DFT results

Crystal & Symmetry & System & Functional & Remark & Result \\
\hline
β-Si3N4 & P63/m & P on Si's site next to a vacancy of N, charge -3, spin 1/2, on the N site with 3 Si at a mean 1.74 Å, about Cs symmetry, nucleus: Si with 3 N at 1.75 to 1.77 Å and 1 P at 2.16 Å, 2.16 Å from the atom with the most spin, mean of 2 alike & r²SCAN on HSE06 geometries & its atoms moved far from the named sites & local spin population from Voronoi analysis 0.044 electrons \\
dissociation of adsorbed CH$_{2}$CCHCCH into CHCCHCCH* and H* on Al-terminated RuAl(100) & - & - & harmonic transition-state theory on rev-vdW-DF2 & this method missed its lab check on barriers & log10(k$_{f}$/s⁻¹) at 200 °C 3.3; log10(k$_{f}$/s⁻¹) at 300 °C 5.0; log10(k$_{f}$/s⁻¹) at 400 °C 6.2; log10 of the reverse rate coefficient in s⁻¹ per surface site at 300 °C, for unit coverages of the reacting species 5.2; log10 of the probability of reaction per surface impingement from the gas at 300 °C 0.0 \\
silicon (100)-(2×1) with a single hydrogen on each dimer atom & - & etch step (*Si)2(*SiH)GeH + H(g) → (*Si)(*SiH)GeH2 + *Si• (H• breaking the Ge-Si back bond, from the Ge side; Ge in place of the reacting Si atom), 1.18 nm² cell & rev-vdW-DF2//r²SCAN+rVV10 & not checked against measurements & reaction energy from the separated reactants to the product -0.93 eV \\
a free-standing (111) film of 5 cation layers cut from monoclinic (P21/c) HfO2 & - & with 1 HCl taken up on each face per 49 Å² cell & one-shot HSE06 on r²SCAN+rVV10 orbitals and geometries & not checked against measurements; sensitive to the arrangement of H & IP − IP_bare (each from the bulk valence band edge and averaged over both faces) 0.76 eV \\
zinc-blende SiGe & F-43m & vacancy of Ge, an ordered alloy, charge -1, spin 1/2, about Cs symmetry, nucleus: Si with 4 Ge at 2.40 Å, 4.1 Å from the atom with the most spin, mean of 2 alike & DD-PBE0 on HSE06 geometries & a lower, rearranged state exists; the state is in doubt; the ground state is unsure; the isotropic part lacks core polarization & Si-29 contact hyperfine constant -11.3 MHz; axial spin-dipolar term b of the ²⁹Si A-tensor (A∥ = a$_{iso}$ + 2b) -2.66 MHz \\
NbCl$_{5}$ on clean Ge(100)-p(2×2) with buckled dimers & - & coverage 0.78 per nm², intact & RPBE-D3//r²SCAN+rVV10 & the same calculation in r2SCAN+rVV10 missed its lab check; partly dissociated, with a bond stretched by over 18% & E$_{ad}$ (negative values indicate attraction to the surface) -1.54 eV \\
cubic BN & F-43m & Sc dopant on a B site (ScB), in its lowest form at each charge & DFT-r2SCAN & not checked against measurements & isotropic elastic dipole in charge state 0 (positive for lattice expansion) 33.2 eV \\
cubic CoSi$_{2}$ & Fm-3m & free-standing (100) slab, 1.24 nm thick,, 9 atomic layers, both faces Si-terminated, with 7.1 N atoms/nm² adsorbed in an ordered layer on the top face & DFT-r2SCAN & - & Fermi-level DOS normalized per conductor atom 0.246 states/(eV atom) \\
W (110), bare & - & reaction [C2H3O2]* + MoCl5 → Cl* + [C2H3O2]MoCl4* at a full inhibitor layer of acetic acid (bound by AcOH → C2H3O2* + ½ H2; 7.4 per nm²), less one molecule per cell,, 1.48 nm² cell, gas at 10 Pa & transition-state theory on rev-vdW-DF2//r²SCAN+rVV10 & not checked against measurements; an upper limit; each molecule is taken to wait as the bound ion; from a constrained structure, not a true saddle; the adsorbed precursor is ionized, so this holds only at about one per cell; the true top may be higher; with estimated vibrations & base-10 logarithm of the unimolecular rate constant from the adsorbed state in s⁻¹ at 400 °C -12.4 \\
dissociation of adsorbed SiH$_{4}$ into SiH$_{3}$* and H* on Si-terminated TaSi$_{2}$(10-12) & - & - & RPBE//rev-vdW-DF2 & not checked against measurements & ΔE of reaction with adsorbates at infinite separation -0.39 eV \\
added Y atom in a-SiO$_{2}$ & - & charge +3, Fermi level at mid-gap, mean over cells' lowest sites & HSE06 on r²SCAN geometries & not checked against measurements; a learned potential made the glass & solution energy relative to an isolated Y atom -3.94 eV \\
a-InGaZnO$_{4}$ (low density, 4.75 g/cc) & - & O atom (bonded to 2 In and 2 Zn; 3.76 Å from the defect) at interstitial H (charge +1; as a hydroxyl; nearest metals In at 2.6 Å, In at 2.6 Å, Ga at 2.8 Å, Zn at 3.4 Å and In at 3.5 Å) & DFT-r2SCAN & not checked against measurements; a learned potential made the glass; without the cell's charged background, about 0.2 eV higher per unit of positive charge; with the core hole its sign may differ & initial-state O 1s core-level shift (CLS) from the mean O binding energy in the defect-free film -0.01 eV; defect-induced initial-state shift in the O 1s binding energy of the same atom -0.11 eV \\
aqueous conversion of [Mn(C3H4N2)(OH)(H2O)4]⁺ (octahedral, sextet, ligand bound by 1 ring N, protonated at ring N) to [Mn(C3H4N2)(OH)(H2O)3]⁺ (trigonal bipyramidal, sextet, ligand bound by 1 ring N, protonated at ring N) & - & balanced by liquid water; ligand, in any protonation state: pyrazole & ωB97M-V/SMD//B3LYP-D4 with no outer waters & not checked against measurements & standard Gibbs free energy change at 25 °C 5.5 kJ/mol \\
reaction MoCp2(NH)* + H* → MoCp(NH)* + CpH* on Mo/N-terminated β-Mo2N(001) & - & - & RPBE//rev-vdW-DF2 & the program warned about an electronic state; a lower path, on which other bonds change too, may exist & activation energy relative to the separately adsorbed reactants 1.35 eV \\
gas-phase conversion of Nb(CH$_{3}$O)$_{5}$ to Nb(CH$_{3}$O)$_{4}$(SiH$_{3}$) via silylation by Si$_{2}$H$_{6}$ with release of SiH$_{3}$OCH$_{3}$ & - & - & transition-state theory with Eckart tunneling on ωB97M-V//ωB97X-D3(BJ) & not checked against measurements & log₁₀ of the rate coefficient in cm³ molecule⁻¹ s⁻¹ at 100 °C in the high-pressure limit -26.9; log₁₀ of the rate coefficient in cm³ molecule⁻¹ s⁻¹ at 200 °C in the high-pressure limit -24.5; log₁₀ of the rate coefficient in cm³ molecule⁻¹ s⁻¹ at 300 °C in the high-pressure limit -23.0; log₁₀ of the rate coefficient in cm³ molecule⁻¹ s⁻¹ at 400 °C in the high-pressure limit -21.8 \\
bixbyite In2O3 & Ia-3 & Zr on In's site next to a vacancy of In, charge -2, on the In site with 6 O at 2.18 Å and the In site with 6 O at 2.13 to 2.23 Å, atom: O with 1 Zr at 2.06 Å and 2 In at 2.07 to 2.11 Å, 2.1 Å from the defect & HSE06 ΔSCF on r²SCAN geometries & such values missed their lab check & change in oxygen 1s binding energy from its perfect-crystal value -1.05 eV \\